Computed values

crystal & space group & functional & magnetization M [μB per atom] \\
\hline
Cd4 Hg1 O5 & R$\bar{3}$m & r2SCAN meta-GGA & 0.00 \\